When the reaction O-H* + HfCl4 → O-HfCl3* + HCl at a full inhibitor layer of HCOOH (bound by HCOOH + OH* → CHO2* + H2O; 4.1 per nm²), less one molecule per cell, on amorphous SiO2 with 4.1 OH per nm² (1.45 nm² cell, gas at 10 Pa) is calculated with transition-state theory on ωB97M-V//r2SCAN+rVV10 (remark: not checked against measurements; one patch of a glass that a learned potential made; the slab has a lower form; with estimated vibrations), the common logarithm of the net per-site reaction rate in s⁻¹ at 150 °C, competition from other reactions ignored is 4.2, the common logarithm of the net per-site reaction rate in s⁻¹ at 250 °C, competition from other reactions ignored is 4.1 and the common logarithm of the net per-site reaction rate in s⁻¹ at 350 °C, competition from other reactions ignored is 4.0.